DFT results

Q: What does r²SCAN+U+rVV10 give for Tl$_{3}$Fe$_{2}$Cl$_{8}$ [P-1]?
A: The net spin moment is 0.7 Bohr magnetons per atom.

Q: What does r2SCAN meta-GGA give for V3PtC [Imma]?
A: The Fermi-level DOS including spin-orbit effects is 0.37 per eV per atom and the cohesive energy with SOC is 5.88 eV/atom.

Task: estimate the r2SCAN meta-GGA result for TmNiB$_{4}$ [Pbam].
Answer: ratio of absorption cross-section to particle volume for a small sphere suspended in water at wavelengths of 400 to 700 nm 15 μm²/μm³ and ratio of absorption cross-section to particle volume for a small sphere suspended in water at wavelengths of 700 to 1350 nm 8.6 μm²/μm³

Task: estimate the r2SCAN meta-GGA result for CaIrCuSi$_{2}$ [I-4m2].
Answer: average volume per atom 16 Å^3/atom